{"compound": "Mn2Ru3Al4(10-13) slab", "space_group": "P-3m1", "method": "r²SCAN", "work function [eV]": 4.68}
{"compound": "Th2SnN2", "space_group": "I4/mmm", "method": "r²SCAN", "theoretical density [g/cm^3]": 8.62, "energy above the convex hull of competing phases [meV per atom]": 7, "cohesive energy [eV atom⁻¹]": 6.49, "total DOS at the Fermi energy [per eV per atom]": 0.50}
{"compound": "scandium tellurate", "space_group": "P321", "method": "HSE06", "magnetic moment per atom [μB/atom]": 0.00}
{"compound": "LiAg7(P2O7)4", "space_group": "C2", "method": "r²SCAN", "theoretical density [g/cm^3]": 4.43, "energy above the convex hull of competing phases [meV per atom]": 23, "cohesive energy [eV atom⁻¹]": 4.55}
{"compound": "TbAuCd", "space_group": "P-62m", "method": "r²SCAN", "incompressibility [GPa]": 89}
{"compound": "MgPd6In", "space_group": "I4mm", "method": "r²SCAN", "mean E_vac for a set of vacancies [eV]": 1.11}
{"compound": "RhIr2(001) slab", "space_group": "Immm", "method": "r²SCAN", "surface energy per unit area [J/m2]": 2.86}
{"compound": "LaAlSi2(10-11) slab", "space_group": "P-3m1", "method": "r²SCAN", "work function [eV]": 3.63}
{"compound": "Zr8N5(20-1) slab", "space_group": "C2/m", "method": "r²SCAN", "surface energy per unit area [J/m2]": 2.12}
{"compound": "GdTa3O9(10-2) slab", "space_group": "P21/m", "method": "r²SCAN", "VBM depth below vacuum [eV]": 7.06}
{"compound": "vanadium(III) fluoride(10-14) slab", "space_group": "R-3c", "method": "HSE06, as a correction to r2SCAN+rVV10", "HSE06 depth of the valence band maximum below the vacuum level [eV]": 9.28, "E_vac − E_CBM (HSE06, most stable face) [eV]": 6.46}
{"compound": "Bi3Te4", "space_group": "R-3m", "method": "PBEsol", "cell volume per atom [A^3/atom]": 33.3}
{"compound": "Nb4N5", "space_group": "I4/m", "method": "r²SCAN", "elongation of the Wulff polyhedron": 1, "equilibrium crystal shape (ECS) flatness": 1.04, "fraction of the Wulff shape covered by the predominant {hkl} family [%]": 61, "⟨γ⟩_Wulff [J/m2]": 1.41, "E_f of a 5 nm nanoparticle [eV atom⁻¹]": -1.089, "sphericity (Wulff construction)": 0.83}
{"compound": "GdRuO4", "space_group": "C2/c", "method": "r2SCAN+rVV10", "elongation of the Wulff polyhedron": 1.35, "equilibrium crystal shape (ECS) flatness": 1.31, "fraction of the Wulff shape covered by the predominant {hkl} family [%]": 34, "⟨γ⟩_Wulff [J/m2]": 1.19, "E_f of a 5 nm nanoparticle [eV atom⁻¹]": -2.129, "sphericity (Wulff construction)": 0.901}
{"compound": "CuC2H4SI", "space_group": "P4/n", "method": "r2SCAN+rVV10", "calculated Eg [eV]": 1.73}
{"compound": "Hf2Ni2Pd", "space_group": "P4/mbm", "system": "(111) surface, no spin", "method": "r²SCAN", "work function [eV]": 3.93}